Calculated properties

r2SCAN gives Pb2ThSi2O8 (R-3m) an electronic permittivity of 4.50.